First-principles data

formula; symmetry; case; functional; calculated energy band gap [eV]
Bi2Se2Te; -; 2D sheet, two layers, parallel, Se over Te; PBE0@PBE; 1.70
AgPb; P4/mmm; 3 + 3 superlattice; DFT (PBEsol); 0.00
MgCdSeS; No. 7; 2 + 2 superlattice; HSE06@PBE; 2.60
NaLiNb2O6; No. 146; 1 + 1 superlattice; GLLB-SC; 5.62
AlGaPAs; No. 160; 1 + 1 superlattice; WC; 1.14
NbVO4; No. 65; 1 + 1 superlattice; DFT (PBE); 0.00
HfZrSe2Te2; Pm; -; DFT (PBEsol); 0.00
WMoS2Te2; No. 156; -; GW (G0W0@PBE); 0.87
KAlF4; I-4m2; -; HSE06@PBE; 8.93
ordered AlAs0.5Sb0.5; No. 160; -; PBEsol+D3; 0.33
Li2Cu2TiS4; No. 121; 1 + 1 superlattice; PW91; 1.46
Na2Bi2S3Te; No. 8; -; MS2; 1.28
BiAlO3; No. 160; -; r2SCAN meta-GGA; 3.03
niobium disulfide (NbS2); -; 2D sheet, two layers, parallel, S over Nb; r2SCAN meta-GGA; 0.00
EuCd2As2; No. 164; -; DFT (PBE); 0.00
PtSeTe; -; 2D sheet, two layers, turned 180°, Te over Se; PBE+D3(BJ); 0.40